| formula | system | theory | remark | result |
|---|---|---|---|---|
| the aqueous cleavage of the Si-O bond of Si(GeH3)3-OH (a cluster model of SiGe) by HF | 3 further explicit waters, etchant at 1 mol/L, associative path | ωB97M-V/C-PCM//B3LYP-D4 | this method missed its lab check | Gibbs energy of the reactant complex relative to the separated reactants (25 °C) 25.7 kJ/mol; Gibbs energy of the intermediate relative to the separated reactants (adduct, 25 °C) 70.7 kJ/mol; Gibbs energy of the second transition state relative to the separated reactants (Si-O breaks and 2 H transfers, 25 °C) 66.0 kJ/mol; Gibbs energy of the product complex relative to the separated reactants (25 °C) 14.1 kJ/mol |
| the aqueous cleavage of the Ti-O bond of Ti(OH)3-OTi(OH)3 (a cluster model of TiO2) by HF2⁻ | 2 further explicit waters, etchant at 1 mol/L, a path on which the metal first binds the new group | LC-ωPBE-D3(BJ)/SMD//B3LYP-D4 | this method missed its lab check; includes the metal's uptake of water; the metal may hold too few waters; forms with a further bridge, which can be much lower, were left out | Gibbs energy of the reactant complex relative to the separated reactants (25 °C) 6.2 kJ/mol; Gibbs energy of the first transition state relative to the separated reactants (Ti-F forms and H transfer, 25 °C) 19.0 kJ/mol; Gibbs energy of the first intermediate relative to the separated reactants (with the bond whole and a new group other than water on the metal, 25 °C) -25.0 kJ/mol; Gibbs energy of the second transition state relative to the separated reactants (Ti-F forms, 25 °C) 0.0 kJ/mol; Gibbs energy of the second intermediate relative to the separated reactants (with the bond whole and a new group other than water on the metal, 25 °C) -41.2 kJ/mol; Gibbs energy of the third transition state relative to the separated reactants (Ti-O breaks, 25 °C) 1.8 kJ/mol |
| aqueous cleavage of the Zn-O bond of Zn(OH)(H2O)2-OZn(OH)(H2O)2 (a cluster model of an oxide of In, Ga, Zn or Sn, such as IGZO or ITO) by HF2⁻ with NH4⁺ | via initial addition of the incoming ligand to the metal, 1 M etchant as a preformed complex, 3 added explicit waters | PBE0-D3(BJ)/SMD//B3LYP-D4 | this method missed its lab check; includes the metal's uptake of water; the metal may hold too few waters; forms with a further bridge, which can be much lower, were left out | Gibbs energy of the reactant complex relative to the separated reactants (25 °C) -30.9 kJ/mol; Gibbs energy of the first transition state relative to the separated reactants (Zn-F forms, 25 °C) -17.9 kJ/mol; Gibbs energy of the second transition state relative to the separated reactants (Zn-O breaks, 25 °C) -6.3 kJ/mol; Gibbs energy of the product complex relative to the separated reactants (25 °C) -26.6 kJ/mol |
| the aqueous cleavage of the Si-N bond of SiF2-NH in the ring SiF2NH(SiH2NH) (a cluster model of silicon nitride) by HF | 3 further explicit waters, etchant at 1 mol/L, associative path | PBE0-D3(BJ)/SMD//B3LYP-D4 | this method missed its lab check | Gibbs energy of the reactant complex relative to the separated reactants (25 °C) 26.9 kJ/mol; Gibbs energy of the first transition state relative to the separated reactants (Si-F forms and H transfer, 25 °C) 33.2 kJ/mol; Gibbs energy of the first intermediate relative to the separated reactants (adduct, 25 °C) 15.7 kJ/mol; Gibbs energy of the second intermediate relative to the separated reactants (adduct, 25 °C) -71.8 kJ/mol; Gibbs energy of the product complex relative to the separated reactants (25 °C) -127.1 kJ/mol |
| the aqueous cleavage of the Si-H bond of Si(OH)3-H by water (helped by NH3) | 3 further explicit waters, etchant at 1 mol/L, associative path | DLPNO-CCSD(T)/CBS//B3LYP-D4 plus ωB97M-V/SMD solvation | this method missed its lab check | Gibbs energy of the reactant complex relative to the separated reactants (25 °C) 25.8 kJ/mol; Gibbs energy of the first transition state relative to the separated reactants (Si-O forms and H transfer, 25 °C) 61.7 kJ/mol; Gibbs energy of the first intermediate relative to the separated reactants (adduct, 25 °C) 50.5 kJ/mol; Gibbs energy of the second transition state relative to the separated reactants (Si-H breaks, 25 °C) 90.7 kJ/mol; Gibbs energy of the second intermediate relative to the separated reactants (with the bond broken and a new group on the center, 25 °C) 59.3 kJ/mol; Gibbs energy of the third transition state relative to the separated reactants (H transfer, 25 °C) 61.2 kJ/mol |
| Si–Ge oxidation by HO2⁻(aq) in SiGe modeled as the Si(GeH3)(OH)2-GeH3 cluster | 6 extra explicit H2O, [etchant] = 1 M, multistep oxidation pathway | r²SCAN-D4/SMD//B3LYP-D4 | this method missed its lab check | Gibbs energy of the reactant complex relative to the separated reactants (25 °C) -22.4 kJ/mol; Gibbs energy of the first transition state relative to the separated reactants (Si-O forms, 25 °C) 19.4 kJ/mol; Gibbs energy of the intermediate relative to the separated reactants (adduct, 25 °C) -11.7 kJ/mol; Gibbs energy of the second transition state relative to the separated reactants (Ge-O forms, Si-Ge breaks, O-O breaks and H transfer, 25 °C) -15.3 kJ/mol; Gibbs energy of the product complex relative to the separated reactants (25 °C) -466.6 kJ/mol |
| titanium–oxygen bond rupture by the combined action of HF and H3O⁺ in water for the TiF3–OSi(OH)3 cluster representing titanium silicate | via initial addition of the incoming ligand to the metal, 1 M etchant as a preformed complex, 3 added explicit waters | ωB97M-V/SMD//B3LYP-D4 | this method missed its lab check; includes the metal's uptake of water; the metal may hold too few waters; forms with a further bridge, which can be much lower, were left out | Gibbs energy of the reactant complex relative to the separated reactants (25 °C) -16.3 kJ/mol; Gibbs energy of the first transition state relative to the separated reactants (Ti-F forms and H transfer, 25 °C) 8.8 kJ/mol; Gibbs energy of the first intermediate relative to the separated reactants (with the bond whole and a new group other than water on the metal, 25 °C) -32.5 kJ/mol; Gibbs energy of the second transition state relative to the separated reactants (H transfer, 25 °C) -25.2 kJ/mol; Gibbs energy of the second intermediate relative to the separated reactants (with the bond whole and a new group other than water on the metal, 25 °C) -36.7 kJ/mol; Gibbs energy of the third transition state relative to the separated reactants (Ti-O breaks, 25 °C) -0.8 kJ/mol |
| H3PO4-mediated Si–O bond scission in aqueous Si(OH)3-OSn(OH)3 (a molecular model of tin silicate) | with 3 extra explicit water molecules and 1 M etchant, via an associative route | r²SCAN-D4/SMD//B3LYP-D4 | this method missed its lab check; includes the metal's uptake of water; the metal may hold too few waters; forms with a further bridge, which can be much lower, were left out | Gibbs energy of the reactant complex relative to the separated reactants (25 °C) -59.3 kJ/mol; Gibbs energy of the first intermediate relative to the separated reactants (adduct, 25 °C) -29.3 kJ/mol; Gibbs energy of the third intermediate relative to the separated reactants (adduct, 25 °C) -16.3 kJ/mol |
| reaction in which OH⁻ cleaves the B–O bond of the borosilicate glass model fragment B(OH)2-OSi(OH)3 in an aqueous medium | with 6 extra explicit water molecules and 1 M etchant, via an associative route | LC-ωPBE-D3(BJ)/SMD//B3LYP-D4 | this method missed its lab check | Gibbs energy of the reactant complex relative to the separated reactants (25 °C) -27.9 kJ/mol; Gibbs energy of the first transition state relative to the separated reactants (B-O forms, 25 °C) 5.9 kJ/mol; Gibbs energy of the first intermediate relative to the separated reactants (adduct, 25 °C) -3.1 kJ/mol; Gibbs energy of the second transition state relative to the separated reactants (2 H transfers, 25 °C) -0.5 kJ/mol; Gibbs energy of the second intermediate relative to the separated reactants (adduct, 25 °C) -36.8 kJ/mol; Gibbs energy of the third transition state relative to the separated reactants (B-O breaks, 25 °C) 9.3 kJ/mol |
| attack of aqueous F⁻, accompanied by NH4⁺, that breaks the Si–Si bond of the Si cluster model SiH2F-SiH3 | associative route in 1 M pre-associated etchant with 3 extra explicit solvent waters | ωB97M-V/C-PCM//B3LYP-D4 | this method missed its lab check | Gibbs energy of the reactant complex relative to the separated reactants (25 °C) 27.0 kJ/mol; Gibbs energy of the first intermediate relative to the separated reactants (adduct, 25 °C) -0.6 kJ/mol; Gibbs energy of the second transition state relative to the separated reactants (Si-O forms and Si-Si breaks, 25 °C) 63.6 kJ/mol; Gibbs energy of the second intermediate relative to the separated reactants (with the bond broken and a new group on the center, 25 °C) 48.9 kJ/mol; Gibbs energy of the third transition state relative to the separated reactants (2 H transfers, 25 °C) 54.4 kJ/mol; Gibbs energy of the product complex relative to the separated reactants (25 °C) -111.0 kJ/mol |
| Ge-Si bond oxidation by H2O2 + NH3 in water (SiGe, cluster model GeH(SiH3)(OH)-SiH3) | multi-step oxidation pathway, 3 extra explicit waters, 1 mol L⁻¹ pre-associated etchant | r²SCAN-D4/SMD//B3LYP-D4 | this method missed its lab check | Gibbs energy of the reactant complex relative to the separated reactants (25 °C) 18.9 kJ/mol; Gibbs energy of the first transition state relative to the separated reactants (Si-O forms and H transfer, 25 °C) 44.8 kJ/mol; Gibbs energy of the intermediate relative to the separated reactants (with the bond whole, 25 °C) 34.3 kJ/mol; Gibbs energy of the second transition state relative to the separated reactants (Ge-O forms, Ge-Si breaks, O-O breaks and 2 H transfers, 25 °C) 28.2 kJ/mol; Gibbs energy of the product complex relative to the separated reactants (25 °C) -423.4 kJ/mol |
| the aqueous cleavage of the Si-N bond of Si(NH2)2F-N(SiH3)2 (a cluster model of silicon nitride) by H3PO4 with H3O⁺ | 3 further explicit waters, etchant at 1 mol/L, its parts already together, associative path | ωB97M-V/SMD//B3LYP-D4 | this method missed its lab check | Gibbs energy of the reactant complex relative to the separated reactants (25 °C) -4.6 kJ/mol; Gibbs energy of the first intermediate relative to the separated reactants (adduct, 25 °C) -28.2 kJ/mol; Gibbs energy of the second transition state relative to the separated reactants (H transfer, 25 °C) -26.7 kJ/mol; Gibbs energy of the second intermediate relative to the separated reactants (adduct, 25 °C) -61.8 kJ/mol; Gibbs energy of the third intermediate relative to the separated reactants (adduct, 25 °C) -88.5 kJ/mol; Gibbs energy of the fourth intermediate relative to the separated reactants (adduct, 25 °C) -82.5 kJ/mol |